Computed values

With r2SCAN+rVV10, we obtain for the reaction O-H* + HfCl4 → O-HfCl3* + HCl at a full inhibitor layer of trimethoxy(propyl)silane (bound by Si(nPr)(OMe)3 + H* → SiC5H13O2* + CH4O; 1.8 per nm²), less one molecule per cell, on TiN(111) with a full monolayer of O at the next-layer N lattice sites and 1/3 ML H bonded to O (1.62 nm² cell) a Bader partial charge on the reacting H atom in the transition-state structure of 0.42 e, a Bader partial charge on the reacting Hf atom in the transition-state structure of 2.54 e and a Bader partial charge on the reacting Cl atom in the transition-state structure of -0.42 e.
With PBEsol, we obtain for the band of the Si-H stretch of SiH3 bonded to O (the lower in wavenumber of 2 such; one mode per cell) at the reacting site before the step O-H* + O-SiH3* → (O)2SiH2* + H2 (earlier: SiH3(NiPr2) binds at O-H and loses NiPr2 as HNiPr2) on OH-terminated amorphous SiO₂ (4.1 OH nm⁻²) (1.5 nm² cell) (remark: such values missed their lab check in r2SCAN+rVV10; one small patch, and a learned potential made the glass) a harmonic frequency of 2129 cm^-1.